HSE06 on r2SCAN geometries gives an O atom (bonded to 3 In and 1 Zn; 3.89 Å from the defect) at an O vacancy holding one H (charge +1; as H on metal; the missing O was bonded to 3 In and 1 Zn; nearest metals In at 2.1 Å, In at 2.3 Å, Zn at 2.4 Å, In at 2.7 Å and Zn at 3.1 Å) in amorphous In-Ga-Zn oxide (In:Ga:Zn = 4:2:3) (remark: such values missed their lab check; a learned potential made the glass) a C_Q (e²qQ/h) of ¹⁷O of -1.17 MHz.